Task: estimate the GGA-PBEsol result for Sn2Sb2Te2Se3 (No. 8) (remark: doubtful: the cell and its end members may not have kept one structure).
Answer: mixing energy relative to Sn2Sb2Se5 and Sn2Sb2Te5 in the Cm structure 19.72 meV atom⁻¹